Computed values

DFT-HSE06 gives a free-standing 2D crystal of Bi2Sb4Se3Te6 (+4% equibiaxial in-plane strain) an electron affinity of 4.97 eV. DFT (LDA) gives a sheet of SnBiSbS4 (remark: doubtful) an ionization energy of 5.98 eV. DFT-PBE predicts that GeIn (space group F-43m) has a density of states within about 0.2 eV of the Fermi level of 0.716 states/eV per atom, a mean Fermi velocity of 6.518 10⁵ m/s, an elastic constant C11 of 34.97 GPa, an elastic constant C12 of 37.34 GPa and an elastic constant C44 of -0.01 GPa. DFT-PBEsol predicts that NiAs-type CrSb (space group P63/mmc) has a net magnetic moment of 1.31 μB/atom. DFT-PBE gives AlGa2O6Sc (space group R3) an elastic constant C33 of 297.6 GPa, an elastic constant C44 of 79.62 GPa, a Poisson's ratio (Hill average) of 0.300, a longitudinal speed of sound in a polycrystal of 7.858 km/s, a transverse speed of sound in a polycrystal of 4.197 km/s and an elastic Debye temperature of 644.2 K. CHGNet 0.3.0+D3(BJ) (machine-learned potential) gives alpha-AlLiO2 (+0.8% uniaxial strain parallel to [1-100]) a lowest optical phonon at the zone centre (negative if imaginary) of 261.9 cm⁻¹. DFT-PBEsol gives GeO8Si3 (space group Cmmm) (ε_biax = +1.6% in the (001) plane) a longest distance from O to its first shell of neighbours of 1.935 Å and a strain normal to the (001) plane of -0.820 %. MACE-MPA-0 (machine-learned potential) gives Co2NiPd (space group P-6m2) (remark: without LO-TO splitting) a highest zone-center phonon frequency of 251 cm-1. r²SCAN+rVV10 gives Sr3Pb3Nb4S16 (space group C2/m) (remark: doubtful: it includes the strain energy of another functional's geometry) a formation energy of -1.23 eV/atom. DFT-PBEsol gives a free-standing 2D crystal of Bi2S3 (+2.4% equibiaxial in-plane strain) an electron affinity of 5.65 eV. AM05 predicts that a free-standing 2D crystal of B2NP (-1.5% equibiaxial in-plane strain) has an electron affinity of 3.17 eV. DFT-PBEsol predicts that InGa3O6 (space group Cm) (at 3 GPa) has a lattice constant a of 11.23 Å, a lattice constant b of 3.081 Å, a lattice constant c of 6.459 Å, a density of 6.479 g/cm³, a mean distance to the nearest neighbour of 1.915 Å and a shortest distance from In to its first shell of neighbours of 2.051 Å. SCAN predicts that a free-standing 2D crystal of Ba3O4Sn (remark: doubtful) has an electron affinity of 2.29 eV. DFT-PBE predicts that PtPd2Ni3Si3 (space group Pm) (-1% biaxial strain in the (001) plane) has a volume of 13.1 Å³/atom. DFT-r2SCAN predicts that Co3Cr3Ir2 (space group P-6m2) ((0001) plane strained biaxially by +1.6%, remaining dimensions unchanged) has a theoretical band gap of 0.00 eV. In the lab, Si (Fd-3m) shows a highest zone-centre phonon of 521 cm⁻¹ (diamond, Raman scattering). CHGNet 0.3.0 (machine-learned potential) predicts that Si (remark: without LO-TO splitting) has a highest zone-center phonon frequency of 381 cm-1.